Computed values

SrZn2Sb2 (space group P-3m1) was studied in PBEsol, where its volumetric mass density equals 5.81 g/cm³, its energy relative to competing phases equals 0 meV atom⁻¹ and its N(EF) equals 0.04 per eV per atom. silver tetrathiophosphate (space group Pmn21) was studied in r²SCAN+rVV10, where its volumetric mass density equals 4.80 g/cm³, its energy relative to competing phases equals -16 meV atom⁻¹ and its cohesive energy equals 3.42 eV atom⁻¹. Within r²SCAN, beryllium diphosphide (space group C2/c) is found to have a volumetric mass density of 2.49 g/cm³, an energy relative to competing phases of -217 meV atom⁻¹ and a cohesive energy of 3.92 eV atom⁻¹. When BeP2 (phase not stated) is measured, the density is 2.49 g/cm³. Within r²SCAN+rVV10, SbTeI (space group C2/m) is found to have a volumetric mass density of 5.83 g/cm³, an energy relative to competing phases of -27 meV atom⁻¹ and a cohesive energy of 2.51 eV atom⁻¹. When SbTeI (orthorhombic) is measured, the density is 5.96 g/cm³ (X-ray density). Within r²SCAN, SrPtIn2 (space group Cmcm) is found to have a volumetric mass density of 8.65 g/cm³, an energy relative to competing phases of -33 meV atom⁻¹, a cohesive energy of 3.87 eV atom⁻¹ and a N(EF) of 0.41 per eV per atom. Sr3Al2Sn4 (space group C2/m) was studied in r²SCAN, where its volumetric mass density equals 4.91 g/cm³, its energy relative to competing phases equals 4 meV atom⁻¹, its cohesive energy equals 3.40 eV atom⁻¹ and its N(EF) equals 0.07 per eV per atom. Within PBEsol, Ti6InBi (space group Pm-3) is found to have a volumetric mass density of 7.17 g/cm³, an energy relative to competing phases of 11 meV atom⁻¹ and a N(EF) of 1.72 per eV per atom. Within PBEsol, Pd12Te (space group R-3) is found to have a volumetric mass density of 12.00 g/cm³, an energy relative to competing phases of -6 meV atom⁻¹ and a N(EF) of 1.45 per eV per atom. Within r²SCAN, Pr2MgFeO6 (space group C2/m) is found to have a volumetric mass density of 6.47 g/cm³ and an energy relative to competing phases of -26 meV atom⁻¹. CdNi2O4 (space group I41/amd) was studied in r²SCAN+U, where its volumetric mass density equals 6.35 g/cm³ and its energy relative to competing phases equals 29 meV atom⁻¹. sodium manganese silicate (space group Pc) was studied in r²SCAN, where its volumetric mass density equals 3.08 g/cm³, its energy relative to competing phases equals -5 meV atom⁻¹ and its cohesive energy equals 5.07 eV atom⁻¹. ThBiSb (space group P4/nmm) was studied in vdW-DF-cx, where its volumetric mass density equals 10.35 g/cm³, its energy relative to competing phases equals -11 meV atom⁻¹ and its N(EF) equals 0.37 per eV per atom. Ac3SnSe2 (space group C2/c) was studied in r²SCAN+rVV10, where its volumetric mass density equals 7.73 g/cm³, its energy relative to competing phases equals -8 meV atom⁻¹, its cohesive energy equals 5.18 eV atom⁻¹ and its N(EF) equals 0.32 per eV per atom. Within r²SCAN, NaSmSe2 (space group R-3m) is found to have a volumetric mass density of 5.16 g/cm³ and an energy relative to competing phases of -127 meV atom⁻¹. Within r²SCAN+rVV10, TlLaS2 (space group R-3m) is found to have a volumetric mass density of 5.86 g/cm³, an energy relative to competing phases of 8 meV atom⁻¹ and a cohesive energy of 4.92 eV atom⁻¹. Within r²SCAN+U, LuVO3 perovskite is found to have a volumetric mass density of 8.31 g/cm³ and an energy relative to competing phases of -21 meV atom⁻¹.